Within ωB97M-V//ωB97X-D3(BJ), the gas-phase ion-pair formation e⁻ + SiMe3(NHMe) → SiMe3⁻ + NHMe⁺ (rearranged) + e⁻ (remark: not checked against measurements) is found to have a thermodynamic energy threshold E_thr at 0 K of 9.43 eV.

Within LDA on r2SCAN+rVV10 geometries, an unsupported 5-cation-layer Hf₀.₅Zr₀.₅O₂ (-111) slab cleaved from the monoclinic P21/c phase (interleaved Hf and Zr planes, top and bottom surfaces each with 3 H₂O adsorbed per 44 Å² cell) (remark: not checked against measurements) is found to have an energy above the monoclinic bulk (space group P21/c), with H₂O referenced to the free molecule at 0 K of -107.8 meV per cation.

B2 YAu [Pm-3m] (geometry optimized at the r²SCAN level) was studied in LAK + Boltzmann transport with a constant mean free path (remark: not checked against measurements), where its transverse orbital magnetoresistance ratio averaged over three axes for field times mean free path of 100 T nm equals 0.72 %, its transverse orbital magnetoresistance ratio averaged over three axes for field times mean free path of 1000 T nm equals 20 %, its longitudinal orbital MR ratio [ρ(B) − ρ(0)]/ρ(0) at Bℓ = 100 T nm, three-axis mean equals 0.29 % and its longitudinal orbital MR ratio [ρ(B) − ρ(0)]/ρ(0) at Bℓ = 1000 T nm, three-axis mean equals 5.6 %.

the aqueous cleavage of the Si-O bond of Si(OH)2-O in the ring Si(OH)2O(Si(OH)2O)3 (a cluster model of SiO2) by HF with H3O⁺ (3 additional explicit water molecules, 1 M preassociated etchant, associative pathway) was studied in r2SCAN-D4/SMD//B3LYP-D4 (remark: this method missed its lab check), where its Gibbs free energy of the reactant complex relative to the separated reactants at 25 °C equals 1.2 kJ/mol, its G(TS1) − G(separated reactants) for Si–F bond formation with H transfer at 25 °C equals 39.9 kJ/mol, its relative Gibbs energy of intermediate 1 (adduct, 25 °C, separated reactants = 0) equals 20.2 kJ/mol, its relative Gibbs energy of the adduct INT2 (25 °C, separated reactants as zero) equals 26.0 kJ/mol, its Gibbs free energy change at 25 °C from the isolated reactants to the third transition state (transfer of hydrogen) equals 39.1 kJ/mol and its ΔG(INT3, adduct) vs. separated reactants at 25 °C equals 33.6 kJ/mol.

Within r2SCAN, Zr-doped monoclinic (P21/c) HfO₂ with 75% of the cation sites substituted, the dopants filling adjacent cation planes in turn, normal to the polar phase's c axis (fully relaxed Zr₂₄Hf₈O₆₄ supercell) (remark: not checked against measurements) is found to have an energy above the polar orthorhombic phase (Pca2_1) of -52.9 meV per formula unit.

Within rev-vdW-DF2, the reaction AlCpCl* → AlCl* + (Cp)* on Al-terminated RuAl(100) (remark: this method puts whole depositions too far uphill) is found to have a ΔE_rxn (species adsorbed separately) of 0.08 eV.

the loss of one H atom from adsorbed CH₂NH₂ to the Mo(111) surface, leaving CHNH₂* and H* was studied in RPBE//rev-vdW-DF2 (remark: not checked against measurements), where its ΔE_rxn (species adsorbed separately) equals 0.03 eV.

Within ωB97M-V//ωB97X-D3(BJ), the gas-phase dissociative ionization e⁻ + NiCl2(cod) → NiCl(cod)⁺ + Cl + 2 e⁻ (cod: 1,5-cyclooctadiene) (remark: not checked against measurements; a ground state's spin is unsure) is found to have a thermodynamic energy threshold E_thr at 0 K of 10.11 eV.

An O atom (bonded to 4 In; 3.00 Å from the defect) at interstitial H (charge +1; as a hydroxyl; nearest metals In at 2.6 Å, In at 2.7 Å, In at 2.7 Å, Ga at 2.9 Å and In at 3.0 Å) in amorphous phase of In-Ga-Zn-O with 10:1:1 cation stoichiometry was studied in r2SCAN (remark: such values missed their lab check; a learned potential made the glass; the sign means little, as η is near 1), where its C_Q(¹⁷O) equals -2.71 MHz and its quadrupolar asymmetry parameter η_Q equals 1.

Within r2SCAN on HSE06 geometries, the point defect Cr_Si in quartz (silica) [P3₂21] (charge -2, spin 2, about C2 symmetry, nucleus: Cr with 4 O at 1.97 to 1.98 Å, part of the defect and with the most spin) (remark: transition-metal guests' couplings missed their lab check; the orbital term is left out, and may be large; in a test radical the isotropic part was over 25% off the all-electron value) is found to have a ⁵³Cr isotropic HFCC a_iso of 15.0 MHz and a ⁵³Cr dipolar hyperfine coupling A_dip (A∥ = A_iso + 2A_dip) of -4.63 MHz.

Within B2GP-PLYP-D3(BJ)//ωB97X-D3(BJ), the gas-phase electron-impact dissociative ionization PH₂(NCO) + e⁻ → NCO⁺ + PH₂ + 2e⁻ (remark: not checked against measurements) is found to have a thermodynamic energy threshold E_thr at 0 K of 15.34 eV.

gaseous OEt (name: ethoxyl radical) was studied in B2GP-PLYP-D3(BJ)//ωB97X-D3(BJ) (remark: not checked against measurements), where its VDE of the anion equals 1.80 eV.

a peroxide defect formed by hole self-trapping (charge state +2) in a-Ga₂O₃ was studied in HISS (remark: a learned potential made the glass; not checked against measurements, and a related check on crystals missed), where its SD of ε(+2/0) over sites at the valence band top equals 0.23 eV and its s.d. across sites at the valence band maximum of the transition energy level ε(+2/0), with the VBM as the energy zero equals 0.16 eV.

adsorbed SiHCl₃ on Rh(111) was studied in RPBE//rev-vdW-DF2 (remark: the same calculation in rev-vdW-DF2 missed its lab check; some starts fell apart, so it may be short-lived), where its E_ad (negative = bound) equals 0.54 eV and its energy of formation from HCl(g), SiH₄(g) and H₂(g) equals -1.60 eV.

Within PBE0-D3(BJ), gaseous SiMe3Br is found to have a distance from the central Si to the ligand C atom of 1.862 Å, a distance from the central Si to the ligand Br atom of 2.248 Å, an intrinsic atomic orbital partial charge on the central silicon of 1.15 e and a net Bader charge on the Si center of 2.81 e.

Within DD-PBE0, an interstitial O₂ molecule in a-InGaZnO of composition In:Ga:Zn = 2:1:3 (cavity-adjacent position occupied in the 0 charge state by spin-triplet O₂, both O atoms uncoordinated by metal) (remark: a learned potential made the glass; not checked against measurements, and a related check on crystals missed; one site in one model) is found to have a (2-/0) CTL below the CBM of 0.72 eV, a (-/0) CTL below the CBM of 0.52 eV and a (2-/-) CTL below the CBM of 0.92 eV.